## Na₃LiBe₂F₈ [P2₁/c, #14]
r2SCAN, of the electrons alone, at long wavelengths results
refractive index: 1.360
birefringence: 0.001

## K3AuHgC16 [P-6m2]
r2SCAN, for the best-conducting or the mean polarisation results
energy of the lowest plasmon for the best-conducting or the mean polarisation: 1.87 eV

## NaBiNb2S4 [R-3m]
r2SCAN+rVV10, from the optical spectrum results
plasma energy of the free electrons: 3.86 eV

## Os₂Pd₂Be₃ [I4/mmm, #139]
DFT (r2SCAN) results
volume: 11.5 Å³ per atom